PdNiSi2 (Pmn21), neutral Ni vacancy, 32-atom cell, from the pure elements | r2SCAN meta-GGA | formation energy 1.98 eV
HfSnS₄ (P3̄m1, trigonal), neutral tin antisite on the hafnium site, 24-atom supercell, elemental reference states | PBE+D3(BJ) | formation energy 4.06 eV